At the PBEsol ΔSCF on r2SCAN+rVV10 geometries level, a surface Hf atom (bonded to 5 O, and to F of the adsorbate; 1.0 Å below the adsorbate-free surface's top heavy atom) beside the adsorbed product of the step MoF6 → MoF5* + F* on bare (-111) surface of monoclinic HfO2 (surface concentration Γ = 0.76 nm⁻²) (remark: its lab check passed, but had no case like this; its calibration, in a metal, may not carry over; the product may have lower forms; less sure for a transition metal in a compound) shows a Hf 4f7/2 core-level binding energy (CLBE, from the surface's pre-adsorption vacuum level, aligned to one measured peak) of 21.77 eV.